Calculated properties

Compound	Symmetry	Functional	K$_0$ [GPa]
Ag4CuSi	P4/mmm	PET-OMat-S (machine-learned potential)	82